RhCu in P4/nmm by r²SCAN => reflectivity at 450 nm 68 %, reflectivity at 550 nm 71 %, reflectivity at 633 nm 72 %, reflectivity at 650 nm 72 %
HgNiPuO6 in C2/c by r2SCAN+U => calculated band gap 1.00 eV
CaIn2Bi2 in I4/mmm by r2SCAN+rVV10 => λ_dip (reflectance) 570 nm, minimum reflectance of the dip 50 %
Mg3Cu8In in P3m1 by r²SCAN => maximum ρλ over the transport axes 17.8 ×10⁻¹⁶ Ω m²